Simulation summary

clean, fully strained Si₀.₇₅Ge₀.₂₅(001)-2×1, lattice-matched in plane to Si (strain −1.0%), reaction AsH3(g) → AsH2* + H* (dissociative adsorption; AsH2 goes to the Si atom and H to the Ge atom) at the two atoms of one dimer (bare Si and bare Ge), 2.36 nm² simulation cell by r2SCAN+rVV10 (remark: one random arrangement of the alloy) → As-Si distance at the transition state (a bond that the reaction forms) 2.39 Å, H-Ge distance at the transition state (a bond that the reaction forms) 2.05 Å, As-H distance at the transition state (a bond that the reaction breaks) 1.68 Å, lower bound on the transition state's imaginary frequency 855 cm-1
Si(001)-(2×1)-H surface with SB steps (rebonded), reaction AsH3(g) + H* → AsH2* + H2(g) (exchange with a surface group; the two bonds swap partners) at a surface Si atom that is rebonded to a step, 4.73 nm² simulation cell by r2SCAN+rVV10 → As-Si distance at the transition state (a bond that the reaction forms) 2.82 Å, H-H distance at the transition state (a bond that the reaction forms) 0.95 Å, As-H distance at the transition state (a bond that the reaction breaks) 1.82 Å, Si-H distance at the transition state (a bond that the reaction breaks) 1.81 Å, lower bound on the transition state's imaginary frequency 927 cm-1
clean silicon (001) 2×1 surface with one germanium atom in the nearest like top-layer site not bonded to the site, reaction AsH3(g) → AsH2* + H* (dissociative adsorption) at the two atoms of one dimer (bare Si and bare Si), 2.36 nm² simulation cell by r2SCAN+rVV10 → As-Si distance at the transition state (a bond that the reaction forms) 2.40 Å, H-Si distance at the transition state (a bond that the reaction forms) 2.14 Å, As-H distance at the transition state (a bond that the reaction breaks) 1.64 Å, lower bound on the transition state's imaginary frequency 848 cm-1